{"compound": "AlN", "space_group": "No. 186", "system": "wurtzite phase, sheared on the (0001) plane in the [1-100] direction under 8 GPa constant confining pressure, remaining stresses relaxed, stress and strain measured from the hydrostatically compressed state", "method": "RPBE", "shear stress (true) at 21% applied shear strain [GPa]": 17.4, "shear stress (true) at 24.5% applied shear strain [GPa]": 18.3, "shear stress (true) at 28% applied shear strain [GPa]": 18.6, "shear stress (true) at 31.5% applied shear strain [GPa]": 18.0}
{"compound": "the gas-phase ligand exchange IrCl(CO)3 + Al(CH3)3 → Ir(CH3)(CO)3 + Al(CH3)2Cl", "method": "PBE0-D3(BJ)//ωB97X-D3(BJ)", "remark": "not checked against measurements", "reaction enthalpy ΔHr (298 K) [kJ mol⁻¹]": -54.9}
{"compound": "a shorted capacitor of wurtzite GaN (0001) between W-ended WN(0001) electrodes", "system": "8 cation planes thick, NiAs-type WN strained to fit the film, single domain", "method": "PBEsol with a finer k-mesh on r2SCAN+rVV10 geometries", "remark": "the same calculation in HSE06 missed its lab check; an interface reacted; carriers spilled into the film in r2SCAN+rVV10, so barriers and fields reflect a pinned band edge, not the interface; in GaN, electron barriers came out too high and hole barriers too low", "electron SBH at the interface on the tail side of the polarization vector [eV]": -0.38, "EC − EF at the interface that the polarisation points towards [eV]": 0.07, "hole injection barrier at the electrode from which the polarization points away [eV]": 2.28, "hole SBH at the interface on the head side of the polarization vector [eV]": 1.83}
{"compound": "gaseous AlCpCl2", "system": "name: dichloro(cyclopentadienyl)aluminium", "method": "CCSD(T)//ωB97X-D3(BJ)", "remark": "not checked against measurements", "vertical ionization potential [eV]": 9.53, "adiabatic ionization energy (AIE) [eV]": 8.97, "EA (adiabatic, to the rearranged anion) [eV]": 0.79, "VDE (rearranged anion) [eV]": 2.57}
{"compound": "gaseous Ga(NCO)", "system": "name: (isocyanato)gallium", "method": "ωB97X-D3(BJ)", "interatomic distance d(Ga-N) [Å]": 1.893}
{"compound": "adsorbed Mo(NH)(CO)2 on β-phase Mo2N(001) with a mixed Mo–N termination", "method": "rev-vdW-DF2", "d(Mo_ads–N_surf), shortest [Å]": 2.04, "nearest-neighbor distance from adsorbate Mo to surface Mo [Å]": 2.60, "d(C_ads–Mo_surf), shortest [Å]": 1.97, "d(O_ads–Mo_surf), shortest [Å]": 2.18, "d(N_ads–Mo_surf), shortest [Å]": 2.16, "largest Mo-C bond length inside the adsorbate [Å]": 2.22}
{"compound": "Os2Al3", "space_group": "No. 139", "method": "DFT-r2SCAN", "remark": "not checked against measurements", "square of the intraband plasma energy along the a axis [eV²]": 25.8, "square of the intraband plasma energy along the c axis [eV²]": 6.50}
{"compound": "gaseous IrF3(OH)", "system": "name: trifluoro(hydroxo)iridium", "method": "r2SCAN-D4//ωB97X-D3(BJ)", "remark": "not checked against measurements; a ground state's spin is unsure", "adiabatic ionization energy (AIE) [eV]": 11.19}
{"compound": "clean Co(0001)", "system": "reaction CoCp2 → C10H9Co* + H* (by C-H scission; CoCp2 = bis(cyclopentadienyl)cobalt) at a full inhibitor layer of (dimethylamino)trimethylsilane (bound by SiMe3(NMe2) → SiC5H14N* + ½ H2; 2.0 per nm²), lateral cell area 1.47 nm², under 10 Pa of gas", "method": "transition-state theory on rev-vdW-DF2//r2SCAN+rVV10", "remark": "not checked against measurements; the inhibitors move aside, over an unknown barrier; with estimated vibrations", "log10 γ (γ = reaction probability per collision) at 250 °C": -2.8}
{"compound": "Si-I", "system": "titanium at an interstitial site, charge +2, spin 1, about C3v symmetry, nucleus: Ti with 10 Si at 2.48 to 2.81 Å, part of the defect and with the most spin", "method": "PBEsol on HSE06 geometries", "remark": "not checked against measurements; rough, as it's sensitive to the k-mesh", "⁴⁷Ti quadrupolar coupling constant [MHz]": 6.02}
{"compound": "α-Al2O3", "space_group": "No. 167", "system": "silicon substitutional on aluminum next to a native oxygen interstitial, defect charge of -1", "method": "DFT-r2SCAN", "O Bader charge (one atom, 0.5 Å from the defect center) [e]": -1.66, "Al Bader charge (one atom, 1.5 Å from the defect center) [e]": 2.50, "O Bader charge (one atom, 1.9 Å from the defect center) [e]": -1.67, "Al Bader charge (one atom, 2.0 Å from the defect center) [e]": 2.52, "Al Bader charge (one atom, 2.1 Å from the defect center) [e]": 2.51, "O Bader charge (one atom, 2.3 Å from the defect center) [e]": -1.66}
{"compound": "Si2H6(ads) → 2 SiH3(ads) on Rh(111) with 4.0 preadsorbed Cl atoms per nm²", "system": "supercell area of 1.01 nm²", "method": "harmonic transition-state theory on r2SCAN+rVV10//rev-vdW-DF2", "remark": "the same calculation in rev-vdW-DF2 missed its lab check on clean surfaces' barriers; it may split as it lands; the path may rise further; only an estimate, as no saddle converged; the slab's lower magnetic state isn't used; further bonds break past the saddle", "log10 of the forward rate coefficient in s⁻¹ at 200 °C": 11.7, "log10 of the forward rate coefficient in s⁻¹ at 300 °C": 11.7, "log10 of the forward rate coefficient in s⁻¹ at 400 °C": 11.7}